Calculated properties

HSE06 ΔSCF on r2SCAN+rVV10 geometries predicts that a surface N atom (bonded to 2 H and Si, and to Al of the adsorbate; donating an H bond to N; level with the adsorbate-free surface's top heavy atom) beside intact adsorbed AlMe3 on β-Si3N4(0001) slab terminated by 6.0 NH2 and 6.0 NH per square nanometer of surface (adsorbed at an areal density of 0.67/nm²) (remark: its lab check passed, but had no case like this) has an E_B(N 1s) (adsorbate-free surface E_vac = 0, calibrated to one experimental line) of 402.73 eV and a binding energy offset of the nitrogen 1s photoemission peak from the substrate's own peak of 2.29 eV.